DFT results

Compound	Symmetry	System	Functional	Remark	Result
hexagonal Nb₂Ta₃CN₄	P6̄m2	-	HSE06	-	N(E) within ~0.2 eV of EF 0.204 states/eV per atom
tetragonal PbSnCd₂As₄	I4̄2m	-	LDA	-	mean atomic volume 27.7 Å³/atom
tetragonal SnZnAg₂Te₄	I4̄	+0.75% (001) biaxial strain	GGA-PBEsol	-	mean atomic volume 31.3 Å³/atom
monoclinic Zr₃Cd₂O₈	C2/m	-	HSE06	-	E_form -2.74 eV per atom
RhY	Pm-3m	on the lattice of RhIn	GGA-PBEsol	doubtful	N(E) within ~0.2 eV of EF 0.373 states/eV per atom; average vF 4.226 10⁵ m/s
beta1-AlCu₃	-	-	AM05	-	mean atomic volume 12.0 Å³/atom
orthorhombic Ta₂Zr₂C₃Si	Imm2	-	GGA-PBEsol	-	elastic-constant Debye temperature TD 532.5 K
tetragonal MoFr₂OCl₅	I4mm	-	HLE17	-	hole effective mass mh* harmonically averaged over directions 5.330 m_e; largest single-site spin moment (m_max) 0.974 μ_B
HfZrRu2Sb2	P-4m2	-	SCAN+rVV10	-	mean atomic volume 20.4 Å³/atom
rhombohedral Pt₂CdMgO₆	R3	at the lattice parameters of MgZnPt₂O₆	r2SCANh	-	calculated electronic band gap 2.23 eV
tetragonal HgMgSe₂	P4̄m2	+2.4% (001) biaxial strain	PET-OMat-S (machine-learned potential)	-	energy difference ΔE with respect to the unstrained lattice 4.032 meV per atom; ⟨σ∥⟩ (tension positive) 0.935 GPa
hexagonal Sc₂NS	P6₃/mmc	-	PET-OMat-S (machine-learned potential)	without LO-TO splitting	maximum zone-center phonon frequency (no LO-TO splitting) 428 cm^-1
MgZn5S3Se3	P3m1	-1.2% biaxial strain in the (0001) plane	r²SCAN	-	cell parameter a 3.890 Å; lattice parameter c 19.53 Å; crystal density 4.441 g cm⁻³; mean distance to the closest neighbouring atom 2.365 Å; shortest Mg–neighbor distance in the first coordination shell 2.406 Å; distance from Mg to its farthest first-shell neighbor 2.580 Å
trigonal In₃AuPd₂	P3̄m1	-	BEEF-vdW	without LO-TO splitting	maximum zone-center phonon frequency (no LO-TO splitting) 130 cm^-1
monoclinic HgBa₂O₂Cl₂	C2/m	-	MACE-MPA-0+D3(BJ) (machine-learned potential)	-	polycrystalline shear modulus in the Voigt-Reuss-Hill approximation 14.29 GPa; VRH Young's modulus 38.21 GPa; Poisson's ratio νH in the Hill approximation 0.337; aggregate compressional wave velocity VP 3.253 km s⁻¹; transverse elastic wave velocity in the polycrystal 1.612 km s⁻¹; elastic-constant Debye temperature TD 184.4 K
NaLiSrBr4	Cm	at 3 GPa	TASK	-	calculated electronic band gap 6.44 eV
rhombohedral Zn₅Se₃Te₂	R3m	-	HSE06	-	mean atomic volume 25.5 Å³/atom
hexagonal vanadium diselenide	P6₃mc	-	r2SCAN+D3(BJ)	doubtful	mean atomic volume 20.5 Å³/atom
trigonal FeLiO₆Cl	P312	-	PBEsol+U+SOC	-	total magnetic moment per atom 0.22 Bohr magnetons per atom
tetragonal AlGa₂AgLa	I4̄m2	-	HSE06	without LO-TO splitting	maximum zone-center phonon frequency (no LO-TO splitting) 261 cm^-1
Ir2RhZn	I-4m2	-	SevenNet-0 (machine-learned potential)	-	c44 86.88 GPa; Poisson's ratio νH in the Hill approximation 0.413; aggregate compressional wave velocity VP 4.368 km s⁻¹; transverse elastic wave velocity in the polycrystal 1.684 km s⁻¹; elastic-constant Debye temperature TD 234.5 K
monoclinic lithium fluorosulfonate	C2/m	+0.75% (001) biaxial strain	HSE06+D3(BJ)	-	calculated electronic band gap 8.17 eV
tetragonal Al₂GaIn₂As₅	I4̄m2	-	PET-MAD-S 1.6 (machine-learned potential)	-	c44 43.93 GPa; Poisson's ratio νH in the Hill approximation 0.271; Vickers hardness (empirical model) 5.058 GPa; aggregate compressional wave velocity VP 4.693 km s⁻¹; transverse elastic wave velocity in the polycrystal 2.632 km s⁻¹; elastic-constant Debye temperature TD 298.2 K
PbSiGe6	I-4	+3% biaxial strain in the (001) plane	GFN1-xTB (tight binding)	-	mean atomic volume 26.4 Å³/atom